Calculated properties

| Compound | Space group | Case | observed | Method | Remark | Result |
|---|---|---|---|---|---|---|
| Co2TiSi | Fm-3m | (331) surface | - | r2SCAN | - | E_surf 2.66 J/m2 |
| Sc2MgC | R-3m, #166 | - | - | r2SCAN | - | heat of formation -0.45 eV atom⁻¹ |
| Li2CrO4 | R-3 | (21-31) surface, no spin | - | r²SCAN+U | - | E_surf 0.42 J/m2 |
| PbIn2O4 | Pnma, #62 | - | - | r²SCAN+rVV10 | - | G-modulus 59 GPa; elastic modulus (E) 157 GPa |
| aluminum(III) oxide | Pna2_1, #33 | - | density 3.72 g/cm³ (κ); Al2O3 (α, corundum, R-3c): band gap 8.75 eV | HSE06 | - | calculated minimum vertical gap between the valence and conduction bands 7.04 eV; ρ_calc 3.78 g/cm^3; decomposition energy (negative if stable) 25 meV/atom |
| VMnCo2 | Fm-3m, #225 | - | - | r2SCAN | - | current spin polarisation (positive for majority spin) 69 %; lowest plasma frequency ω_p along any direction 3.84 eV; plasma frequency maximized over polarization directions 3.84 eV; ρλ 11.7 10⁻¹⁶ Ω m²; ρ_0λ along the optimal transport axis 11.7 10⁻¹⁶ Ω m²; resistivity × electron MFP, worst axis 11.7 10⁻¹⁶ Ω m² |
| Ta2NbW6Os | P4/mmm | neutral W vacancy, W-rich | - | r2SCAN | - | ΔE_f 3.10 eV |
| K6Li4Ba5Mg5H30 | I-4 | - | - | r2SCAN | - | calculated minimum vertical gap between the valence and conduction bands 2.79 eV |
| Zr4Ru7As6 | Im-3m | (111) surface | - | r2SCAN | - | E_surf 1.62 J/m2 |
| Rb3V5O14 | P31m, #157 | - | - | r2SCAN | - | heat of formation -2.55 eV atom⁻¹ |
| Y2Cu2O2(OH)SeS | R-3m, #166 | - | - | r²SCAN+D4 | - | ρ_calc 5.23 g/cm^3; decomposition energy (negative if stable) 49 meV/atom; N(E_F) 0.25 per eV per atom |
| LiCa2YSeS3 | Pnma, #62 | - | - | r2SCAN | - | mean atomic volume 23.0 Å³/atom |
| rubidium orthoborate | P2_1/c, #14 | - | - | r2SCAN | - | B_0 29 GPa |
| Ti2V9Se16(010) | P-1, #2 | - | - | PBEsol | - | work function 4.99 eV |
| Sr7Bi23O40 | C2/m, #12 | - | - | r²SCAN+rVV10 | - | heat of formation -1.64 eV atom⁻¹ |
| ScPd2Al | I4/mmm | (114) surface, slab: large | - | the study of adsorption in BEEF-vdW (on RPBE's structures) | - | BEEF-vdW ensemble uncertainty in the H adsorption energy 0.08 eV; BEEF-vdW ensemble spread in ΔE_ads(CO) 0.20 eV; Bayesian error estimate (BEEF-vdW) for the difference in hydrogen and CO adsorption energies 0.19 eV |
| La6Ga2Ge | P-62m, #189 | - | - | r2SCAN | - | heat of formation -0.57 eV atom⁻¹ |
| BaCu4Ag(110) | Cmmm, #65 | - | - | r2SCAN | - | E_surf 0.90 J/m2 |
| Ca4GeSi3 | Pmm2 | - | - | r2SCAN | - | B_0 56 GPa |
| Zn2SnSiAs4 | I-42m | - | - | r²SCAN+rVV10 | - | ρ_calc 5.22 g/cm^3; decomposition energy (negative if stable) 13 meV/atom; cohesive energy 3.22 eV atom⁻¹ |
| KSr7Ir4Ta4O24 | P-4 | (110) surface | - | r2SCAN | - | E_surf 1.54 J/m2 |
| SrCa2(OH)F5 | P3m1, #156 | - | - | r2SCAN | - | magnetization M 0.00 μB/atom |
| Sc2HfN | P3m1, #156 | - | - | r2SCAN | the magnetic order is undecided | magnetization M 0.12 μB/atom |
| PbLa2O4 | R-3m | - | - | r2SCAN | - | calculated bandgap energy 2.31 eV |